P(O)H + H⁺ + 2e⁻ channel in the electron ionization of gas-phase P(O)H₂ by r²SCAN-D4//ωB97X-D3(BJ) (remark: not checked against measurements) → thermochemical threshold energy at 0 K 15.94 eV
the gas-phase dissociative ionization e⁻ + WF4Cl → WF4⁺ + Cl + 2 e⁻ by ωB97M-V//ωB97X-D3(BJ) (remark: not checked against measurements) → thermochemical threshold energy at 0 K 12.23 eV
the gas-phase ion-pair formation e⁻ + TaCpCl4 → TaCl4⁺ + Cp⁻ + e⁻ by PBE0-D3(BJ)//ωB97X-D3(BJ) (remark: not checked against measurements) → thermochemical threshold energy at 0 K 8.30 eV
e + Nb(NH₂)₄ → NH₂ + Nb(NH₂)₃+ + 2e (dissociative ionization, gas phase) by ωB97M-V//ωB97X-D3(BJ) (remark: not checked against measurements) → thermochemical threshold energy at 0 K 9.76 eV
gas-phase dissociative electron attachment e⁻ + SbH2(tBu) → SbH2⁻ + tBu by CCSD(T)//ωB97X-D3(BJ) (remark: not checked against measurements) → thermochemical threshold energy at 0 K 0.76 eV
gas-phase dissociative attachment (e + Te(NH₂)₂ → NH₂ + Te(NH₂)⁻) by PBE0-D3(BJ)//ωB97X-D3(BJ) (remark: not checked against measurements) → thermochemical threshold energy at 0 K 0.74 eV
reaction RuBr₂(CO)₂(g) + e⁻ → RuBr(CO)₂⁺(g) + Br(g) + 2e⁻ by r²SCAN-D4//ωB97X-D3(BJ) (remark: not checked against measurements) → thermochemical threshold energy at 0 K 11.34 eV
reaction CoF₃(g) + e⁻ → CoF₂⁺(g) + F(g) + 2e⁻ by r²SCAN-D4//ωB97X-D3(BJ) (remark: not checked against measurements) → thermochemical threshold energy at 0 K 14.20 eV
dipolar dissociation (DD) channel e⁻ + GeCl(OH)₂ → Cl⁻ + [Ge(OH)₂]⁺ + e⁻ (gas phase) by CCSD(T)//ωB97X-D3(BJ) (remark: not checked against measurements) → thermochemical threshold energy at 0 K 8.04 eV
dipolar dissociation (DD) channel e⁻ + NbCl₂ → Cl⁻ + [NbCl]⁺ + e⁻ (gas phase) by CCSD(T)//ωB97X-D3(BJ) (remark: not checked against measurements) → thermochemical threshold energy at 0 K 8.74 eV
reaction ZrF₄(CO)(g) + e⁻ → ZrF₄⁻(g) + CO⁺(g) + e⁻ by ωB97M-V//ωB97X-D3(BJ) (remark: not checked against measurements) → thermochemical threshold energy at 0 K 13.93 eV
the gas-phase dissociative electron attachment e⁻ + InMeBr2 → InBr2 + CH3⁻ by ωB97M-V//ωB97X-D3(BJ) (remark: not checked against measurements) → thermochemical threshold energy at 0 K 2.58 eV